crystal  space group  case  method  result  expt.
AlAsGaN  P3m1  neutral $\mathrm{Va_{Ga}}$, periodic cell with 36 atoms  PBE  electronic DOS in a window of about ±0.4 eV centered on the Fermi energy 0.177 states/eV per atom  -
S$_{6}$SeTeW$_{2}$Zr$_{2}$  -  two-dimensional crystal  r2SCAN  electronic DOS in a window of about ±0.4 eV centered on the Fermi energy 0.455 states/eV per atom  -
N$_{2}$NbTa  P$\bar{6}$m2  (11$\bar{2}$0) surface, 5.9 Å thick  PBEsol  surface energy 2.87 J m-2  -
monoclinic hafnium oxide  P2$_{1}$/c  (001) surface, 7.9 Å thick  HSE06@PBE  calculated band gap 6.12 eV  bulk HfO2 (monoclinic, P21/c): band gap 6.0 eV (approximate)